compound; space group; system; theory; result
tetragonal Cd8Zn23CoTe32; P-42m; -; DFT-PBEsol; "largest atomic moment 2.00 μB; magnetisation 0.00 T; lead of parallel spins over the best other order -6 meV per magnetic atom"
rhombohedral Sc6WO12; R-3; -; DFT-HSE06; calculated band gap 4.79 eV
Cu2ZnSnTe3Se; Cm; (100) surface; r2SCAN+rVV10; surface energy 0.50 J/m²
hexagonal BaAlGe; P-6m2; -; r2SCAN+rVV10; "shear modulus 39 GPa; Young's modulus 93 GPa"